Simulation summary

[DFT (r2SCAN)] Ba3O9Sn2Zr (No. 164): electron effective mass for density of states calculations = 0.36 m0, effective density of states at the conduction band edge at 300 K = 5.4e+18 cm⁻³, energy offset of the second conduction band from the first = 1.55 eV, hole eff. mass = 2.0 m0, density of states effective mass of holes = 6.5 m0, Nv at 300 K = 4.2e+20 cm⁻³